Calculated properties

## clean Si(100)-p(2×2) with buckled dimers, one impact of a neutral 75 eV Ar atom, perpendicular impact, aimed 1.79 Å laterally from a surface Si at the very top and 0.84 Å from a deeper Si 1.4 Å beneath the top, 0 K slab, at the instant of greatest force on the projectile
r2SCAN molecular dynamics results
remark: the slab is thin for this impact; one trajectory, not a mean
depth z of the projectile (z = 0 at the topmost host atom, z > 0 below): 0.68 Å